Calculated properties

Q: What does PBEsol+DMFT give for RbMgRhCl6 in P312?
A: The largest local d moment surviving at long times in the paramagnet is 0.012 μB and the largest instantaneous d-shell moment m_inst is 1.083 μB.

Q: What does rVV10 give for InGa5Se5S in Cm (at 4 gigapascals)?
A: The volume is 24 Å3/atom.